Calculations on Ga6AlP4As3 in R3m (same cell size and shape as In6AlP4As3) with PBEsol yield a calculated bandgap of 0.0 eV.